Simulation summary

| Formula | Space group | Method | Formation enthalpy [eV per atom] |
|---|---|---|---|
| cubic TiTaWRh | F-43m | r²SCAN | -0.39 |
| FrCrF6 | C2/m | r²SCAN+U | -2.61 |
| triclinic C10H7ClN4O7 | P-1 | r²SCAN+rVV10 | -0.30 |
| tetragonal Hf3Pt12Cu | P4/mmm | r²SCAN | -0.90 |
| Ti2Ta4V | P-1 | r²SCAN | 0.05 |
| monoclinic AgAu4In | C2/m | r²SCAN | -0.12 |
| tetragonal K2NbOF5 | I4 | r²SCAN | -3.22 |
| BaLaFeO4 | I4mm | r²SCAN+U | -2.85 |